wurtzite LiCl | r²SCAN | formation enthalpy: -2.07 eV/atom [lab value: LiCl (cubic, Fm-3m): formation enthalpy -408.8 kJ/mol (298 K)]
LaNiGe (space group P213) | r2SCAN+rVV10 | formation enthalpy: -0.73 eV/atom
Ba3LaP3 (space group R3c) | r2SCAN+rVV10 | formation enthalpy: -1.44 eV/atom
NaNbS2 (space group P63/mmc) | r2SCAN+rVV10 | formation enthalpy: -1.45 eV/atom
Y(OH)2Br (space group P21/m) | rev-vdW-DF2 | formation enthalpy: -2.10 eV/atom
BaZnO2 (space group C2/c) | r²SCAN | formation enthalpy: -2.07 eV/atom
RuIr3B (space group R3m) | r²SCAN | formation enthalpy: -0.08 eV/atom
CsTmS2 (space group P63/mmc) | r2SCAN+rVV10 | formation enthalpy: -2.17 eV/atom